crystal & space group & functional & result \\
\hline
hexagonal Ti$_2$Pd$_2$GaAl & No. 187 & DFT-r2SCAN & number of 3d electrons per titanium atom in filled states 2.8; occupied Ti 3d band centre relative to E$_F$ -1.83 eV; number of 4d electrons per palladium atom in filled states 9.2; occupied Pd 4d band centre relative to E$_F$ -4.01 eV; number of 4s electrons per gallium atom in filled states 1.2; occupied Ga 4s band centre relative to E$_F$ -7.14 eV \\
Ag$_4$S$_2$F$_3$ & C2/c, monoclinic & DFT-r2SCAN & modulus of rigidity 7.4 GPa; E-modulus 21.3 GPa; Poisson ratio (ν) 0.45; density ρ 6.38 g/cm³; bulk modulus (K) 60.3 GPa; universal elastic anisotropy (A$_U$) 5.7 \\